VWIrRh5 [Amm2] by DFT (PBEsol) -> bulk modulus 315 GPa
CaTiIrGa [F$\bar{4}$3m, #216] by DFT (PBEsol) -> bulk modulus 134 GPa
BiNbO$_{4}$ [C2/c, #15] by MACE-MPA-0 (machine-learned potential) -> bulk modulus 129 GPa
Mg$_{5}$Pd$_{4}$In$_{4}$ [I4/m, #87] by SevenNet-0 (machine-learned potential) -> bulk modulus 52 GPa
MoPt$_{3}$ [P6$_{3}$/mmc, #194] by hybrid DFT (HSE06) -> bulk modulus 297 GPa
InGeTe$_{3}$ [P$\bar{3}$1m, #162] by DFT (LDA) -> bulk modulus 29 GPa
Ta3NbNi4 [I4mm] by DFT (PBEsol) -> bulk modulus 226 GPa
Ni$_{2}$InSn$_{3}$ [Pn$\bar{3}$m, #224] by hybrid DFT (HSE06) -> bulk modulus 91 GPa
Nb$_{8}$NiPt$_{3}$ [I4mm, #107] by DFT (PBEsol) -> bulk modulus 211 GPa
Zn$_{2}$Hg$_{3}$SeTe$_{4}$ [C2, #5] by Stillinger-Weber (force field) -> bulk modulus 50 GPa
Lu3Au5 [P-62m] by DFT (PBEsol) -> bulk modulus 113 GPa
PdAu3In2 [C2/m] by DFT (PBEsol) -> bulk modulus 109 GPa
Sr3AuIn3Ge2 [P-62m] by DFT (PBEsol) -> bulk modulus 52 GPa
AuNiSb [F$\bar{4}$3m, #216] by MACE-MPA-0 (machine-learned potential) -> bulk modulus 98 GPa
V$_{2}$MoCr [Fm$\bar{3}$m, #225] by DFT (PBEsol) -> bulk modulus 238 GPa
Nb$_{2}$VB$_{6}$ [R$\bar{3}$m, #166] by SevenNet-l3i5 (machine-learned potential) -> bulk modulus 297 GPa